Computed values

luzonite-type Ga3InP4, mobile electrons | HSE06 + spin-orbit coupling | maximum power factor per unit relaxation time (PF/τ) for Seebeck magnitudes ≥ 100 μV/K at 300 K 18 ×10¹⁰ W/(m K² s) | maximum power factor per unit relaxation time (PF/τ) for Seebeck magnitudes ≥ 100 μV/K at 600 K 68 ×10¹⁰ W/(m K² s)
half-Heusler NiScSb, hole carriers | r2SCAN + spin-orbit coupling (remark: The undoped crystal's own electrons and holes change the coefficient by 10 μV/K or more up to 10¹⁹ per cm³ at 600 K and up to 10²⁰ at 900 K, and the second set's often at heavier doping and lower temperature too. Those values hang on the gap, and on giving electrons and holes the same relaxation time. HSE06 gives these bands a gap of 0.35 eV) | Seebeck coefficient (1e+18 cm⁻³ doping, 900 K) 34 μV/K | Seebeck coefficient (1e+19 cm⁻³ doping, 900 K) 74 μV/K | Seebeck coefficient (1e+20 cm⁻³ doping, 900 K) 220 μV/K | Seebeck coefficient (1e+21 cm⁻³ doping, 900 K) 107 μV/K
Ru3Sr6O14 (space group P3, #143) | PBEsol+U (remark: signs depend on the cell's orientation) | piezoelectric charge constant (d11) 0.0 pC/N | piezoelectric charge constant (d14) -1.2 pC/N | piezoelectric charge constant (d15) -0.4 pC/N | piezoelectric charge constant (d22) -1.7 pC/N | piezoelectric charge constant (d31) -18.1 pC/N | piezoelectric charge constant (d33) 48.8 pC/N
TiK2S3 (space group C2/c, #15) | r2SCAN+rVV10 | isochoric specific heat capacity (298 K) 0.617 J g⁻¹ K⁻¹
Ga2CaAs2 (space group R-3m, #166), hole carriers | r2SCAN + spin-orbit coupling (remark: The undoped crystal's own electrons and holes change the coefficient by 10 μV/K or more up to 10¹⁹ per cm³ at 600 K and up to 10¹⁹ at 900 K, and the second set's often at heavier doping and lower temperature too. Those values hang on the gap, and on giving electrons and holes the same relaxation time. r2SCAN usually makes a gap too narrow. HSE06 gives these bands a gap of 0.38 eV) | maximum power factor per unit relaxation time (PF/τ) for Seebeck magnitudes ≥ 100 μV/K at 900 K 10 ×10¹⁰ W/(m K² s)
cadmium germanium phosphide chalcopyrite, mobile electrons | PBEsol on HSE06 bands | multivalley density of states effective mass (300 K) 0.11 m_0 | effective density of states (300 K) 0.096 ×10¹⁹ per cm³ | calculated Seebeck coefficient S at 300 K and 1 × 10¹⁸ cm⁻³ -180 μV/K | modelled peak thermoelectric power factor at 300 K 17 μW/(cm K²) | electronic dielectric constant 10.2 | total dielectric constant (electronic + ionic) 12.6
Ag2MnSnS4 (space group I-42m), at 300 K | r2SCAN | median mean free path Λ of thermal energy carriers 5.8 nm | median vg (heat carriers) 1.6 km/s | median heat-carrier lifetime 4.1 ps
Sn2Cd2SbP3 (space group C2, #5), mobile electrons | HSE06 + spin-orbit coupling | highest power factor normalised by the relaxation time at 300 K 1.0 ×10¹⁰ W/(m K² s) | highest power factor normalised by the relaxation time at 600 K 4.1 ×10¹⁰ W/(m K² s) | highest power factor normalised by the relaxation time at 900 K 12 ×10¹⁰ W/(m K² s)
SnZnMgO4 (space group Imma, #74) | r2SCAN | theoretical Eg (direct) 2.81 eV | bandgap calculated with spin–orbit coupling (SOC) 2.81 eV
Sr4CaSe5 (space group I4/mmm) | r2SCAN+rVV10 | cell volume per atom 29.5 A^3/atom
Re2Th2Si2C (space group C2/m, #12), mobile electrons | HSE06 + spin-orbit coupling | Seebeck coefficient (1e+18 cm⁻³ doping, 900 K) -15 μV/K | Seebeck coefficient (1e+19 cm⁻³ doping, 900 K) -15 μV/K | Seebeck coefficient (1e+20 cm⁻³ doping, 900 K) -21 μV/K | Seebeck coefficient (1e+21 cm⁻³ doping, 900 K) -52 μV/K
V3O4F2 (space group Pmn21) | PBEsol+U | single-crystal elastic constant C11 336 GPa | single-crystal elastic constant C12 138 GPa | single-crystal elastic constant C13 131 GPa | single-crystal elastic constant C22 246 GPa | single-crystal elastic constant C23 166 GPa | single-crystal elastic constant C33 235 GPa
Ga2Se2S (space group I41md, #109), at T = 300 K | r2SCAN+rVV10 | a-axis κph within one 100 nm crystallite 1.9 W m-1 K-1 | b-axis κph within one 100 nm crystallite 1.9 W m-1 K-1 | lattice thermal conductivity along the c axis within a single 100 nm grain 1.2 W m-1 K-1
In2TeS2 (space group I41md, #109), at T = 300 K | r2SCAN+rVV10 | phonon frequency below which 50% of the heat is carried 22 1/cm | phonon frequency below which 90% of the heat is carried 114 1/cm
Al4Gd4O11 (space group Pm, #6), at T = 300 K | r2SCAN | frequency ω at which the normalized cumulative κL of 100 nm grains reaches 50% 74 1/cm | frequency ω at which the normalized cumulative κL of 100 nm grains reaches 90% 427 1/cm
Ba3CaSi2 (space group Ibam), at 600 K | r2SCAN | cubic force at classical thermal amplitudes (% of harmonic) 28 | four-phonon scattering as a percentage of all scattering of heat-carrying phonons 24 | off-diagonal contribution to lattice thermal conductivity in percent 25
In8CoHo2 (space group P4/mmm, #123) | r2SCAN | total magnetization excluding 4f moments 0.00 μB per formula unit
GaInAg2Se4 (space group I-4, #82), mobile electrons | HSE06 + spin-orbit coupling | Seebeck coefficient (1e+18 cm⁻³ doping, 300 K) -218 μV/K | Seebeck coefficient (1e+19 cm⁻³ doping, 300 K) -75 μV/K | Seebeck coefficient (1e+20 cm⁻³ doping, 300 K) -21 μV/K
BeHg4Se5 (space group I-4, #82) | r2SCAN+rVV10 | formation energy from the elements -0.36 eV per atom
NbIrSr2O6 (space group C2/m, #12) | HSE06 | electronic dielectric constant 5.59 | refractive index n 2.36 | linear birefringence 0.015 | reflectance R (hν < Eg) 0.164 | clamped-ion polarisability 18.2 Å³ per formula unit
SrBi2O6Te (space group R3, #146) | r2SCAN | phonon contribution to the Helmholtz free energy (T = 50 K) 47 meV/atom | phonon contribution to the Helmholtz free energy (T = 100 K) 43 meV/atom | phonon contribution to the Helmholtz free energy (T = 200 K) 27 meV/atom | phonon contribution to the Helmholtz free energy (T = 298 K) 1 meV/atom | phonon contribution to the Helmholtz free energy (T = 600 K) -118 meV/atom | phonon contribution to the Helmholtz free energy (T = 1000 K) -332 meV/atom
InGeWO6 (space group P42nm, #102) | r2SCAN+U | one-dimensional rms displacement of In atoms at 298 K 0.060 Å | one-dimensional rms displacement of Ge atoms at 298 K 0.055 Å | one-dimensional rms displacement of W atoms at 298 K 0.050 Å | one-dimensional rms displacement of O atoms at 298 K 0.069 Å
Ca2Sb (space group I4/mmm), at 300 K | r2SCAN+rVV10 | phonon frequency below which 50% of the heat is carried 61 1/cm | phonon frequency below which 90% of the heat is carried 166 1/cm
NpBa3F10 (space group Cmcm, #63) | r2SCAN (remark: has imaginary modes; without LO-TO splitting) | maximum zone-center phonon frequency (no LO-TO splitting) 527 1/cm
orthorhombic SiP2 (space group Pbam) | r2SCAN + spin-orbit coupling | 900 K intrinsic carrier concentration 3.4e+16 cm^-3
kesterite ZnAg2SiSe4 | r2SCAN | maximum phonon wavenumber 416 1/cm | highest Γ-point LO phonon wavenumber 413 1/cm | DOS-weighted average phonon frequency ωav 156 1/cm | Debye temperature from the mean phonon frequency 299 K | largest phonon band gap 156 1/cm | zero-point vibrational energy (ZPVE) 29.0 meV/atom
Bi2DyO4Cl (space group P4/mmm, #123) | r2SCAN + spin-orbit coupling | intrinsic Seebeck coefficient at 900 K with DOS scattering -947 μV/K
NiPtSi2 (space group P21/m) | r2SCAN | temperature coefficient of resistance (TCR) at 300 K 0.38 % per K | volume resistivity at 77 K 3.0 micro-ohm cm | electrical resistivity ρ at 300 K of a 8 nm wire oriented along the most favourable of the three axes 32 micro-ohm cm | 300 K current-weighted mean free path of conduction electrons 7.3 nm | τ_Drude (300 K) 10 fs | electronic thermal conductivity κe at 300 K estimated using the Wiedemann-Franz law 34 W m-1 K-1
CrSnP2O8 (space group P21/m, #11) | r2SCAN+U | phonon contribution to the Helmholtz free energy (T = 50 K) 90 meV/atom | phonon contribution to the Helmholtz free energy (T = 100 K) 89 meV/atom | phonon contribution to the Helmholtz free energy (T = 200 K) 81 meV/atom | phonon contribution to the Helmholtz free energy (T = 298 K) 68 meV/atom | phonon contribution to the Helmholtz free energy (T = 600 K) -6 meV/atom | phonon contribution to the Helmholtz free energy (T = 1000 K) -155 meV/atom
AgMg2GaTe4 (space group I-42m) | r2SCAN+rVV10 | maximum phonon wavenumber 287 1/cm | highest Γ-point LO phonon wavenumber 287 1/cm | DOS-weighted average phonon frequency ωav 139 1/cm | Debye temperature from the mean phonon frequency 266 K | largest phonon band gap 58 1/cm | zero-point vibrational energy (ZPVE) 25.8 meV/atom
In2Ag2SiS6 (space group Cc, #9), hole carriers | r2SCAN + spin-orbit coupling | highest power factor normalised by the relaxation time at 300 K 5.9 ×10¹⁰ W/(m K² s) | highest power factor normalised by the relaxation time at 600 K 14 ×10¹⁰ W/(m K² s) | highest power factor normalised by the relaxation time at 900 K 20 ×10¹⁰ W/(m K² s)
VHfO4F (space group C2/m, #12), hole carriers | r2SCAN + spin-orbit coupling (remark: The holes are so heavy that they may hop rather than move in bands, which the calculation assumes) | highest power factor normalised by the relaxation time at 300 K 10 ×10¹⁰ W/(m K² s) | highest power factor normalised by the relaxation time at 600 K 9.0 ×10¹⁰ W/(m K² s) | highest power factor normalised by the relaxation time at 900 K 7.8 ×10¹⁰ W/(m K² s)